Computed values

At the rev-vdW-DF2 level, 3R-MoSe2 (uniaxial strain ∥ [0001]: +1%) shows a V/N of 20.7 Å3/atom.